Computed values

Within DFT-r2SCAN, N<sub>i</sub>–N<sub>i</sub> in wurtzite gallium nitride (charge +1, C1 symmetry, local vibrational mode: the 3rd highest of 7, shared by the defect's N and N) is found to have a ν<sub>harm</sub> of 1083 cm-1, an ω<sub>harm</sub> (¹⁴N → ¹⁵N at both defect N sites) of 1062 cm-1 and a harmonic vibrational wavenumber after ¹⁴N → ¹⁵N isotopic substitution of one N atom 1.40 Å from the defect's N of 1069 cm-1.
V<sub>O</sub>–H<sub>i</sub> in hafnium oxide (HfO<sub>2</sub>) in Pca2<sub>1</sub>, no. 29 (charge -3, at a 3-fold site of O, C1 symmetry, local vibrational mode: the 2nd highest of 3) was studied in DFT-r2SCAN (remark: the structure may be metastable in r2SCAN), where its ν<sub>harm</sub> equals 1195 cm-1 and its harmonic LVM frequency ω after D-for-H substitution at the defect equals 874 cm-1.
Within DFT-PBEsol, the band of the bend of CH bonded to two C and two Mo (the 3rd highest in wavenumber of 3 such; one mode per cell) at the reacting site after the step aniline → NHPh* + H* (aniline dissociates at a bond to H) on clean (110) surface of molybdenum (1.1 nm² cell) (remark: such values missed their lab check in r2SCAN+rVV10; the product may have lower forms) is found to have a ν̃_harm of 799 cm-1.
Si<sub>C</sub>–C<sub>i</sub> in carbon (C) in Fd-3m, no. 227 (charge +1, C1 but nearly Cs symmetry, local vibrational mode: the highest of 3, mainly a stretch of C-C) was studied in DFT-r2SCAN, where its ν<sub>harm</sub> equals 1887 cm-1, its harmonic frequency with ¹³C substituted for ¹²C at the defect C atom equals 1851 cm-1 and its ω<sub>harm</sub> (¹²C → ¹³C at one C 1.30 Å from defect C) equals 1856 cm-1.
Within DFT-PBEsol, the band of the Hf-O stretch of O bonded to Hf and three Mg (mixed with the Mg-O stretch of O bonded to Hf and three Mg; one mode per cell) at the reacting site after the step O-H* + Hf(NMe2)4 → O-Hf(NMe2)3* + HNMe2 on MgO(111) with a bridging OH density of 13.1 nm⁻² (0.9 nm² cell) (remark: such values missed their lab check in r2SCAN+rVV10; the product may have lower forms) is found to have a ν̃_harm of 659 cm-1.
The band of the C-C stretch of CH bonded to two C, Pt and Ru (mixed with the bend of CH bonded to two C, Pt and Ru; C-C stretch of C bonded to three C and Pt; the higher in wavenumber of 2 such; one mode per cell) at the reacting site after the step Pt(MeCp)Me3 → C9H15Pt* + H* (Pt(MeCp)Me3 dissociates at a C-H bond of the ring's methyl) on bare Ru(0001) (1.0 nm² cell) was studied in r²SCAN+rVV10 (remark: such values missed their lab check in r2SCAN+rVV10; the product may have lower forms), where its ν̃_harm equals 1279 cm-1 and its harmonic frequency of the deuterated isotopologue (D replacing H) equals 1235 cm-1.
The band of the O-H stretch of weakly hydrogen-bonded OH bonded to Ga and W (one mode per cell) at the reacting site before the step O-H* + O-WF5* → (O)2WF4* + HF (earlier: WF6 binds at O-H and loses F as HF) on amorphous InGaZnO4 with 6.9 OH per nm² (1.2 nm² cell) was studied in rev-vdW-DF2 (remark: such values missed their lab check in r2SCAN+rVV10; one small patch, and a learned potential made the glass), where its ν̃_harm equals 3522 cm-1.
Within r²SCAN+rVV10, the band of the Si-O stretch of O bonded to Si and Y (the lower in wavenumber of 2 such; one mode per cell) at the reacting site before the step Y-O-H* + HfCl4 → Y-O-HfCl3* + HCl (earlier: YCp3 binds at O-H and loses Cp as CpH, then H2O replaces the grafted group's Cp with OH, releasing CpH (twice)) on α-cristobalite SiO<sub>2</sub>(101) surface with 4.9 single silanol groups per nm² (1.6 nm² cell) (remark: such values missed their lab check in r2SCAN+rVV10; one OH had gained or lost an atom beforehand, which the equation doesn't show; noisy force constants) is found to have a ν̃_harm of 1036 cm-1 and a harmonic frequency of the deuterated isotopologue (D replacing H) of 1025 cm-1.
The band of the O-H stretch of OH bonded to three La (one mode per cell) at the reacting site after the step O-H* + HfCl4 → O-HfCl3* + HCl on hydroxylated hexagonal La2O3(0001), with 10.0 OH per nm² (1.2 nm² cell) was studied in rev-vdW-DF2 (remark: such values missed their lab check in r2SCAN+rVV10; one of several forms of this termination; the product may have lower forms), where its ν̃_harm equals 3639 cm-1.
N<sub>O</sub> in bixbyite indium oxide in Ia-3, no. 206 (charge +3, C1 symmetry, local vibrational mode: the only one, mainly a stretch of O-N) was studied in HSE06 at r²SCAN's lattice (remark: its lab check passed, but had no case like this), where its ν<sub>harm</sub> equals 1481 cm-1.
Within r²SCAN+rVV10, the band of the umbrella of CH3 bonded to Al and Rh (one mode per cell) at the reacting site after the step AlMe3 → AlMe2* + Me* on clean (111) surface of rhodium (1.0 nm² cell) (remark: such values missed their lab check in r2SCAN+rVV10; the product may have lower forms) is found to have a ν̃_harm of 1203 cm-1 and a harmonic frequency of the deuterated isotopologue (D replacing H) of 912 cm-1.
Al<sub>Sc</sub>–N<sub>O</sub> in cubic scandium oxide (charge +4, C1 symmetry, local vibrational mode: the 6th highest of 6 found about its light atoms) was studied in DFT-r2SCAN (remark: its lab check passed, but had no case like this; may lie within the host's longitudinal optical band), where its ν<sub>harm</sub> equals 729 cm-1 and its harmonic frequency ω with nitrogen-15 substituted for the defect's nitrogen-14 atom equals 727 cm-1.